| Crystal | Space group | Case | Method | Atomic volume [A^3/atom] |
|---|---|---|---|---|
| In₂SnTeO₈ | Cmmm, orthorhombic | at 6 GPa | rev-vdW-DF2 | 12 |
| Cs₄AuCuAs₂ | C2/m, monoclinic | - | GGA-PBEsol | 34 |